Calculated properties

Crystal, Method, Remark, Incremental formation energy per atom of layer 3 vs. unstrained bulk metal [eV]
pseudomorphic Pb film on Mg(0001), rev-vdW-DF2, the same calculation in r2SCAN+rVV10 missed its lab check on wetting; a layer relaxed to another structure in this method, 0.18
pseudomorphic Zr film on Ti(0001), DFT-PBEsol, the same calculation in r2SCAN+rVV10 missed its lab check on wetting; the slab's magnetism may be an artefact, 0.12
iron film strained to the in-plane lattice constant of fcc Co(100), rev-vdW-DF2, the same calculation in r2SCAN+rVV10 missed its lab check on wetting; the program warned about an electronic state, 0.08
pseudomorphic Ni film on Ir(110), r2SCAN+rVV10, "this method missed its lab check on wetting; two layers have merged into one denser, buckled layer", 0.10